Calculated properties

- reaction Si2H6* → 2 SiH3* on Si-terminated CoSi2(111) precovered with 1.8 PF3 per nm², surface cell area 1.12 nm²: RPBE//rev-vdW-DF2 (remark: the reactant is unbound in this method, so this means little) activation barrier from the adsorbed reactant 1.16 eV
- AlHCl adsorbed on the Al-terminated Al₃Ti(110) surface: optB88-vdW//rev-vdW-DF2 (remark: the same calculation in rev-vdW-DF2 missed its lab check) formation energy (against Al(s) and HCl(g)) -2.01 eV
- monoclinic (P21/c) HfO2 with Mn on 9.38% of the cation sites and compensating vacancies on 4.69% of the O sites, stress-free, one quasi-random Hf29Mn3O61 cell: r2SCAN+rVV10 effective coordination number of Mn 5.7, mean bond length of Mn 2.158 Å, effective coordination number of Hf 6.5, mean bond length of Hf 2.116 Å, effective coordination number of O 3.4, mean bond length of O 2.120 Å
- an N dangling bond (backed by three Ga) near the interface of Si3N4 on the polar faces of Al0.25Ga0.75N, 0.9 Å into the Al0.25Ga0.75N from interface 2, the N face, (000-1), of Al0.25Ga0.75N against Si3N4, total charge +1, reaction: N-H + H on an anion → bare N + H2: DFT-HSE06 (remark: one path at one site in one model; not checked against measurements) energy of the initial state relative to the neutral dangling bond alone, H2 in the gas and a hole at the valence edge of Al0.25Ga0.75N -5.59 eV